Simulation summary

amorphous 3:1:1 indium-gallium-zinc oxide, metal with a share of the trapped electrons at an O vacancy holding one H (charge -1; with two electrons trapped on metals) | r²SCAN (remark: such values missed their lab check, which had only other elements; a learned potential made the glass; most sites may ionize in a larger cell; some sites include a lasting rearrangement of the glass; most sites are probably less stable than at charge +1) | mean magnitude of the ¹¹⁵In quadrupolar coupling constant C_Q over 33 sites where that atom is In 269 MHz | smallest absolute ¹¹⁵In quadrupole coupling constant C_Q among 33 sites where the atom is In 64 MHz | ¹¹⁵In nuclear quadrupole coupling constant C_Q (absolute value, maximum over 33 indium sites) 505 MHz | 1σ spread in the magnitude of C_Q(¹¹⁵In) across 33 In sites 87 MHz | mean absolute ¹¹⁵In NQCC (C_Q) for the 7 sites with 3 O in the first coordination shell 284 MHz | mean absolute ¹¹⁵In NQCC (C_Q) for the 21 sites with 4 O in the first coordination shell 273 MHz